## bond-breaking step that turns adsorbed NH₂ into adsorbed NH plus hydrogen adatom on Al/Ni-terminated NiAl(110)
harmonic transition-state theory on rev-vdW-DF2 results
remark: this method missed its lab check on barriers
lg(k_fwd/s⁻¹) at 200 °C: 4.6
lg(k_fwd/s⁻¹) at 300 °C: 6.1
lg(k_fwd/s⁻¹) at 400 °C: 7.1
lg(k_rev/s⁻¹) at 300 °C, site-normalised, unit coverages: 3.6